Σ5 (310)[001] symmetric tilt CSL boundary in L1₂ Al3Sc with Al substituted by S, on an Al site at a distance of 0.2 Å from the grain boundary plane, 1 solute atom per 1.06 nm² of boundary; r2SCAN (remark: not checked against measurements); energy change on moving the solute from a substitutional site in bulk Al3Sc to the segregation site: -1.65 eV